Computed values

| compound | case | functional | remark | switching barrier [meV per formula unit] | energy of the reversed state relative to the start, with the dopants left in place [meV per formula unit] | spontaneous polarization (half the charge switched along c) [μC/cm²] |
|---|---|---|---|---|---|---|
| polar orthorhombic (Pca21) ZrO2 with Y on 3.12% of the cation sites and Cl on 1.56% of the anion sites | stress-free, one quasi-random Zr31YO63Cl cell, uniform polarization reversal through the tetragonal structure | r2SCAN+rVV10 | not checked against measurements | 50.2 | 5.9 | 52.6 |